Compound  Symmetry  Functional  Remark  Formation energy [eV per atom]  lab value
monoclinic Gd$_3$Na$_2$InS$_6$  No. 12  HSE06  -  -1.83  -
YAlO3  P63cm  vdW-DF2  -  -3.69  YAlO3 (perovskite, Pnma): formation enthalpy -1813.4 kJ/mol (298 K)
monoclinic SnZr$_3$SeTe$_7$  No. 6  LDA  doubtful: it includes the strain energy of another functional's geometry  -0.69  -
tetragonal KSrTi$_2$O$_6$  No. 123  PBEsol  -  -2.80  -